Ge6Se7S5 (P1) by GGA-PBEsol (remark: doubtful: the cell and its end members may not have kept one structure) -> energy of mixing from GeSe2 and GeS2 in the Fdd2 structure 2.597 meV/atom
GeSeS (Cc) by optB88-vdW (remark: doubtful: it includes the strain energy of another functional's geometry) -> energy of mixing from GeSe2 and GeS2 in the Fdd2 structure 0.039 meV/atom
ordered GeSe1.5S0.5 (P1) by r²SCAN (remark: doubtful: it includes the strain energy of another functional's geometry) -> energy of mixing from GeSe2 and GeS2 in the Fdd2 structure 1.841 meV/atom